PBEsol run on otherwise H-terminated Ge(110), band of the antisymmetric deformation of SiH3 bonded to Ge (2 modes per cell) at the reacting site after the step SiH4(g) → SiH3* + H* (at two bonded surface atoms (bare Ge and bare Ge)), cell covering 1.4 square nanometres (remark: not checked against measurements; the product may have lower forms) finished: infrared intensity (per cell, field normal to the surface) = 5.0 km/mol
PBEsol run on clean silicon (100) surface with p(2×2) dimer buckling, band of the N-C stretch of CH2 bonded to C and N (mixed with the N-C stretch of CH3 bonded to N; the higher in wavenumber of 2 such; 2 modes per cell) at the reacting site after the step Hf(NEtMe)4 → Hf(NEtMe)3* + NEtMe*, cell covering 1.2 square nanometres (remark: not checked against measurements; the product may have lower forms; rough, from few k-points) finished: infrared intensity (per cell, summed over both in-plane directions) = 190 km/mol
rev-vdW-DF2 run on low-cristobalite SiO2(101) (single-silanol coverage: 4.9 nm⁻²), band of the O-H stretch of hydrogen-bonded OH bonded to Si (the higher in wavenumber of 2 such; one mode per cell) at the reacting site after the step O-H* + Hf(MeCp)2Me(OMe) → O-Hf(MeCp)2(OMe)* + CH4, cell covering 1.6 square nanometres (remark: not checked against measurements; the product may have lower forms) finished: infrared intensity (per cell, field normal to the surface) = 320 km/mol
PBEsol run on β-Si3N4(0001) with 6.0 NH2/nm² and 6.0 NH/nm², band of the wag of NH2 bonded to two Si (one mode per cell) at the reacting site after the step N-MoF5* + N2H4 → N-MoF4(NHNH2)* + HF (earlier: MoF6 binds at N-H and loses F as HF; one surface proton had also moved), cell covering 1.5 square nanometres (remark: not checked against measurements; the product may have lower forms; rough, from few k-points) finished: infrared intensity (per cell, summed over both in-plane directions) = 260 km/mol
r2SCAN+rVV10 run on hydrogen-covered (0001) face of 4H-SiC with bilayer-height steps, band of the Si-H stretch of SiH bonded to three C (one mode per cell) at the reacting site before the step H* + H* → H2(g) (at an atom of a step's edge and the lower terrace's nearest (C-H and Si-H); with very narrow terraces), cell covering 2.6 square nanometres (remark: not checked against measurements) finished: infrared intensity (per cell, field normal to the surface) = 14 km/mol